Computed values

According to r2SCAN, neutral V$_{\mathrm{Ti}}$ in Pt2 Ta5 Ti1 (space group P$\bar{4}$m2) (32-atom supercell, elemental reference states) has a defect formation energy of 3.2 eV.
At the r²SCANh level, Fe$_{\mathrm{Si}}$ in C1 N4 Si2 (space group Pc) (1/8 substitution) (remark: doubtful) shows a computed maximum gap around the Fermi energy of 2.141 eV.
At the r2SCAN level, AuCuIn (space group I4mm) shows an electronic DOS in a window of about ±0.4 eV centered on the Fermi energy of 0.283 states/eV per atom.
According to HSE06, a (10$\bar{1}$0) slab of At3 Cs1 K2 (space group P$\bar{3}$m1) (9.0 Å thin film) has an avg. NN distance r$_{NN}$ of 3.490 Å, a vertical distance between the film's topmost and bottommost nuclei of 7.529 Å and a shortest nearest-neighbor distance of 3.372 Å.
According to r2SCAN, a (110) slab of Mo6 Ta2 W1 (space group C2/m) (8.4 Å thin film) has an electronic DOS in a window of about ±0.2 eV centered on the Fermi energy of 0.781 states/eV per atom.
According to SOGGA, a (110) slab of Ge1 Ni1 Rh2 (space group Fm$\bar{3}$m) (4.2 Å thin film) has a net magnetic moment μ of 0.4 μB per atom.
According to r2SCAN, N$_{\mathrm{O}}$ (site 2 of 3) in Cs1 O8 P2 Ta1 (space group C2/m) (1/24 substitution) has a net magnetic moment of the simulation cell (spin only) of 1 μ_B and a maximum local spin moment of 0.551 μ_B.
According to vdW-DF3-opt2, the (100) surface of LaCuO3 (space group P21/c) (12.8 Å film) (remark: doubtful: it includes the strain energy of another functional's geometry) has a surface energy γ of 0.8 J m⁻².
According to PBE0, Ag1 Al3 In2 Se8 (space group P$\bar{4}$) has a computed band gap E$_g$ of 2.2 eV.
At the LDA level, a (010) slab of In3 La2 Te6 Y1 (space group C2/m) (13.3 Å thin film) shows an EA of 3.4 eV.
According to HSE06, Bi$_{\mathrm{Sn}}$ in C6 Si5 Sn1 (space group P$\bar{4}$m2) (1/4 substitution) (remark: doubtful: it includes the strain energy of another functional's geometry) has an energy of substitution of 3.5 eV.
At the optB86b-vdW level, I$_{\mathrm{Te}}$ in a sheet of Ge1 Te3 Ti1 (1/24 substitution) shows a work function φ of 4.6 eV.
At the revTPSS level, I$_{\mathrm{Te}}$ in K1 Te2 Y1 (space group R$\bar{3}$m) (1/14 substitution) shows a computed maximum gap around the Fermi energy of 1.494 eV and a computed gap between the highest occupied and lowest unoccupied levels of 0.000 eV.
According to PBE0, Cs10AgAuO4Te2 (space group I4/mmm) has a computed band gap E$_g$ of 2.9 eV.
According to PBEsol+D3, As1 I1 Sr2 (space group R$\bar{3}$m) has a computed smallest direct gap of 1.930 eV.
According to r²SCAN+SOC, Ta$_{\mathrm{Sc}}$ (3-fold site) in P3 Sc4 Te1 (space group P6$_3$/mmc) (Ta doping level: 3.12%) has an electronic DOS in a window of about ±0.4 eV centered on the Fermi energy of 0.301 states/eV per atom.